First-principles data

CoNiCu₂(112̄0) surface (P6̄m2), 4.9 Å film by r²SCAN → work function 4.39 eV
Nb₂Pd(100) surface (Fmmm), 9.0 Å film by HISS+SOC → work function 3.82 eV
TaPd2Cu (P4/mmm), (110) surface, 10.0 Å film by r²SCAN → work function 4.48 eV
NbInS₂(112̄0) surface (P6̄m2), 9.8 Å film by PBEsol → work function 4.18 eV
CuInSn (R-3m), (11-20) surface, 8.9 Å film by r2SCAN+SOC → work function 4.32 eV
Ni2Cu4Al (R3m), (11-20) surface, 5.1 Å film by PBEsol → work function 4.46 eV
NiAu4Cu5 (P4/mmm), (101) surface, 11.0 Å film by PBEsol → work function 4.94 eV
C40 NbGe₂(0001) surface, 9.0 Å film by HSE06 → work function 4.31 eV
SiBiTe₃, Sn-on-Bi substitution (Sn_Bi) in a sheet, 1 in 6 by PBEsol (remark: doubtful) → work function 4.80 eV
YPt₂Si(100) surface (Pnma), 7.3 Å film by PBEsol → work function 4.91 eV
Mg₂ScSn₃(100) surface (Cmmm), 6.7 Å film by r2SCAN+D3(BJ)-ATM → work function 4.04 eV
Sr₂AgZn(010) surface (Amm2), 9.1 Å film by MS0 → work function 2.88 eV